PBEsol gives Ge substituting for P (site 4 of 4) in Ga6P4AsSb (P3m1) (1 in 16) (remark: doubtful) a net magnetic moment of the simulation cell (spin only) of 0.178 Bohr magnetons and a largest on-site spin moment of 0.016 Bohr magnetons. HISS predicts that intermetallic MgSc5Ir4 (#123) has a N(E) within ~0.2 eV of EF of 0.233 states/eV per atom. mBEEF gives tin molybdenum selenide (SnMoSe4) (#8) a N(E) within ~0.2 eV of EF of 0.427 states/eV per atom. r2SCAN predicts that the (101) facet of intermetallic Nb5Pd4Au (#123) (11.1 Å slab) has an average nearest-neighbor distance of 2.734 Å, a z_max − z_min of the slab's atomic positions of 10.29 Å and a shortest interatomic distance of 2.625 Å. r2SCAN gives titanium niobium germanide (TiNbGe) (#139) a N(E) within ~0.4 eV of EF of 0.574 states/eV per atom. WC predicts that the (100) surface of LaCoSb2 (P4/nmm) (8.7 Å film) has a N(E) within ~0.2 eV of EF of 0.604 states/eV per atom, a spin polarization around the Fermi energy of -2.93 % and a largest on-site spin moment of 0.792 Bohr magnetons. r2SCAN predicts that P substituting for O (next to 1 Sn) in Sr4MnSnO8 (P4/mmm) (1 in 16) (remark: not the ground state) has a cell parameter a of 3.981 Å, a cell parameter along the c axis of 12.91 Å, a d_avg (doped site to nearest atom) of 2.545 Å and an atomic volume change ΔΩ/Ω0 of 5.261 %. r²SCAN+D3(BJ) gives a neutral vacancy on the Zn sublattice (V_Zn) (next to 6 Cu, 2 Pd and 4 Zn) in intermetallic PdCu5Zn6 (#65) (cell size N_atoms = 36) a N(E) within ~0.4 eV of EF of 0.280 states/eV per atom. r2SCAN gives Rb5Cl4I (C2/m) (remark: doubtful) a direction-averaged hole mass mh (harmonic mean) of 1.999 m₀. optB86b-vdW gives a neutral vacancy on the Se sublattice (V_Se) (site 4 of 7) in Nb1 Se7 Te1 W3 (#156) (cell size N_atoms = 48) a N(E) within ~0.4 eV of EF of 0.174 states/eV per atom. PBEsol gives a neutral Sn antisite on the Si site (Sn_Si) (site 3 of 4) in ordered Sn0.0625Si0.4375Ge0.5 (#38) (pure-element reservoirs, 48-atom supercell) (remark: doubtful: it relaxed to a cell whose proportions differ from the given one's by over 8%) a formation enthalpy of 0.1 eV. SOGGA gives S2 Te1 Zn3 (#9) a computed max. energy gap near EF of 1.422 eV and a computed HOMO-LUMO gap of 1.422 eV. PBEsol predicts that intermetallic V8CdIr7 (#107) (intermediate pair) (remark: doubtful) has a pair interaction energy E_int (negative values indicate attraction) of 0.329 eV. PBEsol predicts that a substitutional As impurity at the Te site (As_Te) (site 2 of 3) in Pb6 S1 Se2 Te3 (#1) (1 of 6 replaced) has a cell parameter a of 4.358 Å, a unit-cell parameter b of 7.564 Å, a cell parameter along the c axis of 11.62 Å, an average distance from the impurity site to the 6 nearest atoms of 2.980 Å and an atomic volume change ΔΩ/Ω0 of -2.726 %. PBEsol predicts that a neutral Au antisite on the Sr site (Au_Sr) in strontium gold fluoride (SrAuF4) (#140) (cell size N_atoms = 24) has a N(E) within ~0.4 eV of EF of 0.433 states/eV per atom. MS-B86bl gives the (010) facet of intermetallic Mg2Au3Cu (#65) (20.2 Å slab) (remark: doubtful: it includes the strain energy of another functional's geometry) a surface energy γ of 0.9 J m-2.